DFT-r2SCAN predicts that AgIn₃Y₃ (space group #12) has an In 5p orbital occupancy per atom of 2.6 and an occupied In 5p band center relative to the Fermi level of -1.94 eV.
DFT-r2SCAN gives Ca₂K₃O₆Pt (space group #12) a K 3p orbital occupancy per atom of 5.9, an occupied K 3p band center relative to the Fermi level of -13.19 eV, a Pt 5d orbital occupancy per atom of 7.4, an occupied Pt 5d band center relative to the Fermi level of -4.13 eV, an O 2p orbital occupancy per atom of 5.1 and an occupied O 2p band center relative to the Fermi level of -2.26 eV.